- ZnF2(110) with one added ZnF2 unit, reaction ZnCl* + F* → ZnFCl(g) at the added Zn atom (originally bonded to 5 F), 1.65 nm² cell: HSE06-D3(BJ)//r²SCAN+rVV10 (remark: not checked against measurements) desorption energy of the etch product 1.95 eV
- (001) facet of SnF4, reaction SnH* + 3 F* → Sn vacancy + SnHF3(g) at a top Sn atom (originally bonded to 6 F), 1.65 nm² cell: HSE06-D3(BJ)//r²SCAN+rVV10 (remark: not checked against measurements; a state may be metastable) desorption energy of the etch product 4.04 eV